DFT results

Crystal; Space group; Case; Method; Remark; Q_eff for basal-plane diffusion via Nb vacancies at 300 °C, E_f + Em [eV]; Q2V,eff (⟂ c, 300 °C), E_f,2V + Em,2V [eV]
Al₃Nb; No. 139; Nb-rich by 0.2 at.%, D0_22 phase; RPBE + dilute-defect thermodynamics; "the same calculation in r2SCAN missed its lab check on diffusion in compounds; a lower path may exist"; 7.01; 6.43